Calculated properties

HSE06 hybrid DFT run on monoclinic ZrO2 (P21/c), interstitial Sn, in the lowest form on its migration path (remark: a rival form or path lies close; not checked against measurements) finished: relaxation volume in charge state 0 = 18.4 Å³
DLPNO-CCSD(T)/CBS//B3LYP-D4 plus ωB97M-V/SMD solvation run on OH⁻ attack on a Ga(OH)2(H2O)-PH2 cluster representing GaP with Ga–P bond rupture in aqueous medium, 3 more waters included explicitly, 1 mol dm⁻³ etchant, proceeds by hydrolysis (remark: this method missed its lab check; the change with temperature is unreliable; the metal has fewer neighbors than in many solids, so may react far more easily than its film; the metal may hold too few waters; ωB97M-V's barriers on metals are below measured ones) finished: log₁₀(k_TST/s⁻¹) per bond (80 °C, [etchant] = 1 M) = -1.2